We ran OFR2 on Rh$_{3}$V$_{2}$Mg (#123) and found that its density of states within about 0.2 eV of the Fermi level is 0.856 states/eV per atom, its spin polarisation near the Fermi level is 17.96 % and its largest spin moment on one atom is 0.745 μB.
We ran LAK on Zr3Si5 (P-62m) and found that its density of states within about 0.2 eV of the Fermi level is 0.508 states/eV per atom.
We ran DFT-PBEsol on Ra2LaMoO6 (Fm-3m) (-1.5% biaxial strain in the (001) plane) and found that its density of states within about 0.2 eV of the Fermi level is 0.364 states/eV per atom, its energy relative to the unstrained cell is 6.983 meV/atom and its mean in-plane stress, positive in tension is -4.802 GPa.
We ran LAK on SnAg$_{2}$Au$_{2}$Sb (#107) (on the lattice of Au2Cu2SnSb) and found that its density of states within about 0.2 eV of the Fermi level is 0.268 states/eV per atom.
When Zn$_{2}$CuAg (#123) is calculated with DFT (LDA), the density of states within about 0.2 eV of the Fermi level is 0.245 states/eV per atom and the mean Fermi velocity is 12.05 10⁵ m/s.
We ran rVV10 on TiHf$_{2}$Se$_{3}$Te$_{3}$ (#156) (+4.5% uniaxial strain along [11-20]) and found that its density of states within about 0.2 eV of the Fermi level is 0.285 states/eV per atom, its energy relative to the unstrained cell is 12.86 meV/atom and its uniaxial stress, positive in tension is 3.270 GPa.
We ran optB88-vdW on ScO2 (P-1) (+3% uniaxial strain along [001]) and found that its density of states within about 0.2 eV of the Fermi level is 0.319 states/eV per atom.
We ran DFT (r2SCAN) on Pd$_{2}$ReTi$_{3}$ (#123) (on the lattice of Ti3ReNi2) and found that its density of states within about 0.2 eV of the Fermi level is 0.900 states/eV per atom.